Calculated properties

| Formula | Symmetry | Case | Theory | Remark | Result |
|---|---|---|---|---|---|
| reaction Si(OH)$_3$-SiF$_3$ + HF (Si-Si cleavage, aqueous, Si cluster model) | - | 3 extra explicit H2O, [etchant] = 1 M, associative pathway | ωB97M-V/SMD//B3LYP-D4 | this method missed its lab check | electronic energy of the reactant complex relative to the separated reactants -35.8 kJ/mol; electronic energy of the first transition state relative to the separated reactants (Si-F forms and 2 H transfers) -30.9 kJ/mol; electronic energy of the first intermediate relative to the separated reactants (adduct) -60.3 kJ/mol; electronic energy of the second transition state relative to the separated reactants (Si-Si breaks) -33.8 kJ/mol; electronic energy of the second intermediate relative to the separated reactants (with the bond broken and a new group on the center) -65.9 kJ/mol; electronic energy of the third transition state relative to the separated reactants (H transfer) -55.2 kJ/mol |
| amorphous In-Ga-Zn oxide (In:Ga:Zn = 2:1:2) | - | O atom (neighbours Zn at 1.88 Å (which has 4 O), Zn at 1.88 Å (4 O), In at 2.03 Å (5 O); 2.48 Å from the defect) at interstitial H (charge -1; as H on metal; nearest metals In at 1.8 Å, In at 2.0 Å, Zn at 2.4 Å, Zn at 2.7 Å and In at 3.2 Å) | HSE06 on r²SCAN geometries | such values missed their lab check; a learned potential made the glass; usually not the lowest form at this charge | quadrupole coupling C_Q of ¹⁷O 4.62 MHz; field-gradient asymmetry η 0.66 |
| α-aluminium oxide | - | $\mathrm{Y_{Al}}$-$\mathrm{La_{Al}}$, charge -1, spin 1/2, about C1 symmetry, nucleus: Y with 7 O at 2.08 to 3.04 Å, part of the defect and with the most spin | HSE06 | hardly checked against measurements for such a metal; the orbital term is left out, and may be large; the isotropic part lacks core polarization | isotropic ⁸⁹Y hyperfine coupling a -87.6 MHz; axial ⁸⁹Y hyperfine coupling b (A∥ = a + 2b) -7.45 MHz |
| clean InP(110) slab | - | etch step *PH2 + *PH → *P + PH3(g) (PH3 forming from PH2 and a neighbouring PH; once the site has reacted with 3 HF), 1.47 nm² supercell | r²SCAN+rVV10 | the initial surface may have a lower form; the reference surface relaxed to a lower form; the saddle covers only a later part of the step | zero-point correction to the activation barrier -0.10 eV |
| RhCl(CO)$_2$* → Rh(CO)$_2$* + Cl* on Rh(211) precovered with 7.5 NH/nm² | - | supercell area of 1.07 nm² | rev-vdW-DF2 | the layer rearranges into a higher form than its reference, and a lower one may exist | Rh-Cl distance in the transition state (breaking bond) 2.72 Å; magnitude of the transition state's imaginary frequency (rigid slab) 44 cm-1; net Bader charge on the adsorbate in the transition state -0.80 e; zero-point correction to the forward barrier -0.01 eV |
| sublimation Zn2(C6H14O2PSe2)4(s) → Zn2(C6H14O2PSe2)4(g) (C6H14O2PSe2 has SMILES CC(C)OP(=[Se])([Se-])OC(C)C) | - | C2/c molecular crystal with 2 formula units in the primitive unit cell | rev-vdW-DF2 | this method missed its lab check on differences between like compounds; this functional's sublimation energies depend on the pseudopotentials | static sublimation energy (no vibrations) 233.4 kJ/mol; sublimation enthalpy at 298 K (estimated as the static energy minus 2RT) 228.5 kJ/mol; energy to separate the crystal into unrelaxed molecules 246.6 kJ/mol; energy change of a free molecule on relaxing from its shape in the crystal -13.2 kJ/mol |
| bare (111)-oriented iridium surface | - | Ti atom (bonded to 4 O) of intact adsorbed Ti(OiPr)4, 0.63 nm⁻² coverage | PBEsol ΔSCF on r²SCAN+rVV10 geometries | not checked against measurements; less sure for a transition metal in a compound | core-level Ti 2p3/2 binding-energy shift (relative to Ti bonded to 4 O in gaseous Ti(OiPr)4, after adding the adsorbate-free surface's work function) -0.37 eV |
| layered hexagonal (held flat) Zn0.67Mg0.33O with Sr on 16.7% of the cation sites | - | stress-free, one quasi-random Zn24Mg16Sr8O48 cell | r²SCAN+rVV10 | - | mean Bader charge of Zn 1.27 e; mean Bader charge of Mg 1.74 e; mean Bader charge of Sr 1.51 e; mean Bader charge of O -1.47 e |
| gaseous AsF3 | - | name: arsenic trifluoride | binary-encounter-Bethe (BEB) theory on G0W0 levels//ωB97X-D3(BJ) | not checked against measurements | total electron-impact ionization cross section at 15 eV 0.108 Å²; total electron-impact ionization cross section at 20 eV 1.02 Å²; total electron-impact ionization cross section at 30 eV 3.03 Å²; total electron-impact ionization cross section at 50 eV 5.18 Å²; total electron-impact ionization cross section at 70 eV 6.06 Å²; total electron-impact ionization cross section at 100 eV 6.43 Å² |
| 3R-MoS2 | R3m | interstitial Pd, with the pure elements as reservoirs | rev-vdW-DF2 with HSE06 band edges | a lower state may be missing; not checked against measurements | formation energy with Fermi level in mid gap 1.42 eV; most stable charge with Fermi level in mid gap 0.00 e |
| the gas-phase protolysis Ta(CH3O)2Br3 + CH3OH → Ta(CH3O)3Br2 + HBr | - | - | ωB97M-V//ωB97X-D3(BJ) | this method missed its lab check on activation energies | activation enthalpy at 298 K (from separated reactants, singlet path) -8.2 kJ/mol |
| V_O with 2 added Cl near the a-Al$_2$O$_3$/a-InGaZnO$_4$ interface | - | a-InGaZnO$_4$ side of interface 1, d = 0.2 Å | HSE06 | one site in one model; its depth differs with its charge; not checked against measurements | binding energy (positive if bound) relative to 2 free Cl atoms (charge +1 before and after) 3.30 eV |
| cleavage of SiH$_3$CH$_3$* into SiH$_2$CH$_3$* + H* on a tetragonal MoSi$_2$(112) slab terminated by Si and pre-covered by 1.8 C$_6$H$_6$ per nm² | - | supercell area of 1.65 nm² | RPBE//rev-vdW-DF2 | the clean surface's cell may differ in width | energy of the transition state less that on the clean surface, both relative to the gas 0.24 eV |
| amorphous In-Ga-Zn oxide (In:Ga:Zn = 5:1:3) | - | O atom (bonded to 3 In and 1 Zn; 2.30 Å from the defect) at two interstitial H from a split H2 (charge 0; as one H on metal and a hydroxyl; the metals nearest to either H are Zn at 1.7 Å, Zn at 2.0 Å, In at 2.5 Å, In at 2.6 Å and In at 2.6 Å) | LAK on r²SCAN geometries | such values missed their lab check; a learned potential made the glass | quadrupole coupling C_Q of ¹⁷O 2.98 MHz |
| Sb in place of Si at the coincidence-lattice heterointerface of C54 TiSi$_2$(001) and Ti-terminated TiN(111) | - | interfacial area of 1.38 nm² per solute, 7:19 surface-cell matching, rotated 4.2°, strains of -3.1% and -3.6% applied to TiN, a the shortest and c the longest lattice axis | r2SCAN | not checked against measurements; an idealized interface, with no sites tried inside the TiN; may not be fully relaxed; the host has moments that may be an artifact; the interface was relaxed in a higher electronic state; the conductor would break within itself first | free-surface segregation energy from a substitutional site in bulk TiSi2 (negative if bound) (solute on the TiN fracture surface) -2.61 eV |
| hexagonal lanthanum(III) oxide | P$\bar{3}$m1, No. 164 | $\mathrm{H_{i}}$-$\mathrm{Si_{La}}$, charge state +2 | r2SCAN | such values missed their lab check, which had only other elements | initial-state La 3d binding-energy shift from the perfect crystal (one atom 3.2 Å from the defect's centre) 0.41 eV; initial-state La 3d binding-energy shift from the perfect crystal (one atom 3.3 Å from the defect's centre) 0.39 eV; initial-state La 3d binding-energy shift from the perfect crystal (mean over 2 atoms 3.6 Å from the defect's centre) 0.23 eV; initial-state La 3d binding-energy shift from the perfect crystal (mean over 2 atoms 3.9 Å from the defect's centre) 0.32 eV; initial-state La 3d binding-energy shift from the perfect crystal (one atom 4.6 Å from the defect's centre, the lower in value of 2 sorts there) 0.27 eV; initial-state La 3d binding-energy shift from the perfect crystal (one atom 4.6 Å from the defect's centre, the higher in value of 2 sorts there) 0.40 eV |
| the aqueous cleavage of the Ge-Ge bond of Ge(GeH3)2(OH)-GeH3 (a cluster model of germanium) by F⁻ with NH4⁺ | - | 3 further explicit waters, etchant at 1 mol/L, its parts already together, direct path with no adduct | ωB97M-V/SMD//B3LYP-D4 | this method missed its lab check | electronic energy of the reactant complex relative to the separated reactants -46.9 kJ/mol; electronic energy of the intermediate relative to the separated reactants (with the bond broken and a new group on the center) 50.2 kJ/mol; electronic energy of the second transition state relative to the separated reactants (H transfer) 81.2 kJ/mol; electronic energy of the product complex relative to the separated reactants -9.8 kJ/mol |
| IrO2 | P42/mnm | dissolved Ti, rich limits set by the pure elements or spontaneous vacancies, ignoring other compounds | r2SCAN | not checked against measurements; this route is in doubt | equilibrium activation energy of diffusion as an interstitial, from its most stable site (Ir-rich) 4.59 eV; equilibrium activation energy of diffusion as an interstitial, from its most stable site (O-rich) 7.45 eV |
| loss of one O atom from adsorbed MoO$_2$I$_2$ to the Mo(110) surface, leaving MoOI$_2$* and O*, at a silicon precoverage of 10.7 atoms per nm² | - | supercell area of 1.12 nm² | r²SCAN+rVV10//rev-vdW-DF2 | the same calculation in rev-vdW-DF2 missed its lab check on clean surfaces' barriers; the surface itself rearranges; the layer rearranges into a higher form than its reference, and a lower one may exist; DFT didn't follow the whole path; a reactant or product has no intact minimum | energy of the transition state relative to the gas-phase reactant -4.03 eV; energy of the transition state less that on the clean surface, both relative to the gas 2.52 eV |
| gas-phase ion-pair formation e⁻ + Cu(nacnac)(CNMe) → Cu(CNMe)⁻ (as loosely held pieces) + nacnac⁺ (rearranged) + e⁻ | - | CNMe: methyl isocyanide, nacnac: N,N'-dimethyl-2,4-pentanediiminato | PBE0-D3(BJ)//ωB97X-D3(BJ) | not checked against measurements | thermochemical threshold energy at 0 K 7.72 eV |
| cubic RuSi (ruthenium monosilicide) | Pm$\bar{3}$m, No. 221 | stretched along [100] with all other stress components relaxed to a constant 8 GPa hydrostatic pressure, stress and strain in excess of their hydrostatic values | PBEsol | - | true tensile stress (at 1% tensile strain) 4.90 GPa; true tensile stress (at 2.5% tensile strain) 11.7 GPa; true tensile stress (at 5% tensile strain) 21.7 GPa; true tensile stress (at 7.5% tensile strain) 28.0 GPa; true tensile stress (at 8.8% tensile strain) 29.6 GPa |
| reaction Ti(N(CH3)2)2(HCl)N* → Ti(N(CH3)2)2N* + HCl* on N/Ti-terminated TiN(100) | - | - | harmonic transition-state theory on rev-vdW-DF2 | this method missed its lab check on barriers; only an estimate, as no saddle converged; a reactant or product has no intact minimum | log10 of the forward rate constant in s⁻¹ (200 °C) 5.7; log10 of the forward rate constant in s⁻¹ (300 °C) 6.7; log10 of the forward rate constant in s⁻¹ (400 °C) 7.4 |
| cristobalite-like GeSe2 | I-42d | interstitial W | DD-RSH-CAM | a lower state may be missing; a further charge may be stable; this method missed its lab check | highest stable charge 3 e; lowest stable charge -4 e |
| Ta(NMe2)5 adsorbed on bare monoclinic HfO2(001) | - | molecularly adsorbed at 0.95 per nm² | rev-vdW-DF2//r²SCAN+rVV10 | not checked against measurements; partly dissociated, with a bond stretched by over 18%; the clean slab may have lower forms; at best metastable, as a reacted form is lower in r2SCAN+rVV10 | adsorption energy (negative if bound) -2.08 eV |
| the gas-phase ligand exchange Sn(CH3)4 + Zn(C2H5)2 → Sn(C2H5)(CH3)3 + Zn(C2H5)(CH3) | - | - | PW6B95-D3(BJ)//ωB97X-D3(BJ) | not checked against measurements | activation enthalpy at 298 K (from separated reactants, singlet path) 123.8 kJ/mol |
| an O vacancy near the interface of SiO2 on Si0.75Ge0.25(001) strained to Si | - | 5.7 Å into the amorphous SiO2 from interface 1, total charge 0, reaction: Si-Si + HF → Si-F + H-Si | HSE06 | one path at one site in one model; an end point may not be fully relaxed; the reactants have a lower arrangement; not checked against measurements | forward barrier 1.30 eV; reaction energy (final less initial state) -2.58 eV |
| polar orthorhombic HfO$_2$(111) thin film (space group Pca2_1) with chromium (111) top and bottom electrodes shorted together | - | 6-cation-layer film, bcc-Cr strained to the film lattice, abrupt monodomain model, polarization referenced to the cubic fluorite phase | LDA on r²SCAN+rVV10 geometries | not checked against measurements; the electrode is strained by up to 5.6%; sensitive to spin | out-of-plane electric field in the film (negative if it opposes the polarization) 2.6 MV/cm |
| BaTiO$_3$-based perovskite alloy with 2 Nd on the Ba sublattice and 2 Al on the Ti sublattice per 8 formula units | - | one special quasirandom structure, stress-free | HSE06 on r²SCAN+rVV10 geometries | not checked against measurements; the frozen 4f shell biases this method | energy relative to 0.75 perovskite BaTiO3 + 0.25 perovskite NdAlO3 195.4 meV per formula unit |
| gaseous VEt3(OH) | - | name: triethyl(hydroxo)vanadium | ωB97X-D3(BJ) | - | zero-point energy 5.584 eV |
| cubic Ag (elemental silver) | Fm$\bar{3}$m, No. 225 | pure shear stress on the (111) plane in the [$\bar{1}$$\bar{1}$2] direction | r2SCAN | - | volume change (at 1.4% shear strain) 0.0 %; volume change (at 3.5% shear strain) 0.0 %; volume change (at 7% shear strain) 0.2 %; volume change (at 10.5% shear strain) 0.5 % |
| aqueous-phase oxidation of the Ge-Ge bond of GeH$_2$(OH)-GeH$_3$ (Ge cluster model) by H$_2$O$_2$ + F⁻ | - | explicit solvation +3 H2O, 1 M etchant, components pre-bound, alternative to the lowest path located, stepwise oxidation | ωB97M-V/C-PCM//B3LYP-D4 | this method missed its lab check; rough, as a constrained structure stands in for a saddle; probably too high, as this functional overestimates saddles with a long O-O bond; ωB97M-V's barriers for Ge and SiGe are far above those from measured etch rates | Gibbs energy barrier at 25 °C (largest rise from the reactants or any minimum reached first) 129.6 kJ/mol |
| amorphous InGaZnO_x (In/Ga/Zn molar ratio 2/1/1) | - | In atom (bonded to 6 O; 3.97 Å from the defect) at an O vacancy with one H 2.3 Å away (charge -1; as H on metal; the missing O was bonded to 1 In, 1 Ga and 1 Zn; the metals nearest to the vacant site are Ga at 1.6 Å, In at 1.8 Å, Zn at 2.6 Å, Zn at 2.9 Å and Ga at 3.4 Å) | r2SCAN | not checked against measurements; a learned potential made the glass; metals trap two of the electrons, and in HSE06 such forms are almost never as stable as charge +1; without the cell's charged background, about 0.2 eV higher per unit of positive charge; with the core hole its sign may differ | initial-state In 1s binding-energy shift (relative to its element's mean in the defect-free film) 0.42 eV; initial-state In 1s binding-energy shift (relative to the same atom without the defect) -0.04 eV |